Computed values

formula, space group, theory, ΔH_f [eV/atom]
orthorhombic Mg2 N3 V1, #63, r2SCAN, -1.12